VASP (r²SCAN) with the Fermi model run on 60 nm thick Ge layer doped with 2×10²⁰ cm⁻³ P on a substrate with 1×10¹⁶ cm⁻³ Ga after annealing for 10000 s at 600 °C finished: active dopant at the surface = 2.56 10¹⁹ cm⁻³